According to DFT-r2SCAN, ScIrTe3 [Pna21] (no spin) has a volumetric mass density of 8.26 g/cm3, a cohesion energy of 4.25 eV/atom and an electronic DOS g(EF) of 0.031 per eV per atom. According to DFT-r2SCAN, tetragonal C4N5Nb5Sc4 [#107] has a volumetric mass density of 6.28 g/cm3, a formation energy with respect to competing phases of 41 meV atom⁻¹, a cohesion energy of 7.09 eV/atom and an electronic DOS g(EF) of 0.20 per eV per atom.